r²SCAN+SOC gives a neutral Ti-on-Mo antisite (next to 7 Nb and 1 Ti) in TiNb5Mo6 (Immm) (24-atom cell) a density of states within about 0.4 eV of the Fermi level of 0.903 states/eV per atom.